First-principles data

[PBEsol] SrTcO3 (space group C2/m): theoretical electronic band gap = 0.4 eV
[LDA] ScBiFe2O6 (space group Amm2), neutral O vacancy (next to 1 Fe), 30-atom cell, from the pure elements (remark: not the ground state; doubtful: it includes the strain energy of another functional's geometry): ΔEf = 4.1 eV
[LDA] antimonselite (Sb2Se3) (remark: doubtful: it includes the strain energy of another functional's geometry): enthalpy of formation = -0.2 eV per atom [lab value: formation enthalpy = -127.7 kJ/mol (298 K)]
[r2SCAN] LaPS (space group Pnma), substitutional germanium on the phosphorus site (GeP), 1/8 substitution (remark: doubtful: the moment doesn't fit the electron count, so bands are partly filled on this k-mesh): total magnetization of the cell = 0.875 μ_B, largest single-site spin moment (m_max) = 0.158 μ_B
[PBEsol] Pd5CdP (space group P4/mmm), neutral palladium antisite on the cadmium site (PdCd), 28 atoms per supercell: electronic density of states near the Fermi level (within about 0.4 eV) = 0.507 states/eV per atom
[PBEsol] ordered BaIn2.5Al0.5Ga (space group P-4m2): electronic density of states near the Fermi level (within about 0.4 eV) = 0.306 states/eV per atom, Ba2In5Al3–Ba2In5Ga3 mixing energy (P-4m2 endmembers as reference) = -0.578 meV/atom
[HSE03] Ni3Si (space group I4/mmm), (100) surface, 8.7 Å film (remark: doubtful: it includes the strain energy of another functional's geometry): surface energy = 2.2 J/m^2
[r2SCAN] MgRuAs (space group P4/nmm): lattice parameter along the a axis = 4.145 Å, c-axis lattice parameter = 5.927 Å
[r2SCAN+SOC] (100) Sr2Pd2Ag surface (space group P4/mbm), t_film = 7.4 Å (remark: doubtful: it includes the strain energy of another functional's geometry): surface energy = 0.8 J/m^2
[r2SCAN+D3(BJ)] (101) ordered InAs0.5Sb0.5 surface (space group P4/nmm), t_film = 8.5 Å: surface energy = 0.5 J/m^2
[vdW-DF-cx] Hf2Cu2Ga (space group P4/mbm), neutral native copper interstitial (Cu_{i}), 30 atoms per supercell: electronic density of states near the Fermi level (within about 0.4 eV) = 0.618 states/eV per atom
[rVV10] Tl2ZrS3 (space group P21/m), neutral vacant zirconium site (VZr), 24 atoms per supercell: theoretical energy separation between the highest filled and lowest empty states = 0.214 eV
[MACE-MPA-0 (machine-learned potential)] ZnGaAlSe3Te (space group P1), neutral aluminum antisite on the zinc site (AlZn), 35-atom cell, chemical potentials of the pure elements: ΔEf = -0.1 eV
[HISS] MnCr2O8 (space group P-3): theoretical electronic band gap = 3.4 eV
[r2SCAN+D3(BJ)] (10-10) Sc2BiSe surface (space group R-3m), t_film = 4.6 Å: electronic density of states near the Fermi level (within about 0.2 eV) = 0.486 states/eV per atom
[MS2] BaNb7O9 (space group P4/mmm), substitutional carbon on the oxygen site (CO) (site 3 of 4), x_C = 11.1%: electronic density of states near the Fermi level (within about 0.4 eV) = 0.301 states/eV per atom
[MACE-MPA-0 (machine-learned potential)] Mg2Zn4SeTe5 (space group P3m1), neutral Zn-on-Mg antisite (site 1 of 2), 36-atom cell, from the pure elements: ΔEf = 0.8 eV
[evGW0@r2SCAN] ordered Ga0.75Al0.25P0.5Sb0.5 (space group Pm), neutral vacant antimony site (VSb) (next to 1 Al and 3 Ga), 32 atoms per supercell: theoretical max. energy gap near EF = 0.326 eV, theoretical energy separation between the highest filled and lowest empty states = 0.326 eV
[r2SCAN+SOC] (100) Ca3RhCu surface (space group Pmmn), t_film = 12.6 Å (remark: doubtful): electronic density of states near the Fermi level (within about 0.2 eV) = 0.557 states/eV per atom
[rVV10] ordered TiSnS0.5Se3.5 (space group Cm): electronic density of states near the Fermi level (within about 0.4 eV) = 0.403 states/eV per atom
[HSE06] Hf3Te2 (space group I4/mmm), substitutional cobalt on the hafnium site (CoHf) (10-fold site), 1/15 substitution (remark: doubtful: it includes the strain energy of another functional's geometry): substitutional energy = 0.5 eV
[HISS] LaBrI2, free-standing 2D crystal: ionization potential (IP) = 7.3 eV
[HSE06] UCu5 (space group F-43m), neutral vacant uranium site (VU), 24 atoms per supercell: electronic density of states near the Fermi level (within about 0.4 eV) = 0.374 states/eV per atom, spin polarization near the Fermi level = 11.33 %, largest single-site spin moment (m_max) = 1.920 μ_B
[PBEsol+D3(BJ)] AgInBi (space group F-43m) (remark: doubtful: it includes the strain energy of another functional's geometry): enthalpy of formation = 0.1 eV per atom